Simulation summary

free-standing (001) slab of tetragonal (P42/nmc) HfO₂ with 6 cation layers, indices for (a, b, c) = (3.6, 3.6, 5.2) Å, substitutional NH on O sites, 1 per 25 Å² on each side by r²SCAN+rVV10 (remark: not checked against measurements; it may have no barrier to the lower form; only metastable) -> surface energy (mean of both faces, relative to the crystal and free NH3 and H2O at 0 K) 2.39 J/m2, energy relative to the bulk monoclinic (P21/c) phase and free NH3 and H2O at 0 K 760.7 meV per cation, energy change from the bare film (per O replaced by NH, taking up NH3 and giving off H2O, negative if favorable) 0.982 eV, energy above the lowest structure found for this film 23 meV per cation
amorphous multicomponent oxide with In, Ga and Zn cations in a mole ratio of 2:1:2, O atom (of a hydroxyl; neighbours In at 2.21 Å (which has 6 O), In at 2.32 Å (6 O), In at 2.34 Å (5 O); H at 0.993 Å; 0.99 Å from the defect) at interstitial H (charge +1; as a hydroxyl; nearest metals In at 2.5 Å, Ga at 2.7 Å, In at 2.7 Å, In at 2.9 Å and Ga at 2.9 Å) by HSE06 ΔSCF on r²SCAN geometries (remark: a learned potential made the glass; without the cell's charged background, about 0.2 eV higher per unit of positive charge) -> core-level O 1s binding-energy shift (relative to its element's mean in the defect-free film) 1.60 eV
clean (111) facet of Cu₂O, ordered monolayer of the thiol C6H5F9S (R-SH → RS* + H*, R = 1H,1H,2H,2H-perfluorohexyl, H* on a surface anion), 1-molecule cell, 3.23 molecules/nm² by optB88-vdW on rev-vdW-DF2 geometries (remark: not checked against measurements; a non-stoichiometric surface may be more stable; includes a rearrangement of the surface) -> reaction energy per molecule (from the uncoated surface and the gas, negative if favourable) -2.47 eV
Mg_Sc defect 4.9 Å beneath the Al/Sc-terminated (111) surface of Al₃Sc by r²SCAN+rVV10 on rescaled rev-vdW-DF2 geometries (remark: the same calculation in rev-vdW-DF2 missed its lab check on pure metals) -> substitution energy (Mg taken from solid Mg, Sc returned to solid Sc) 2.26 eV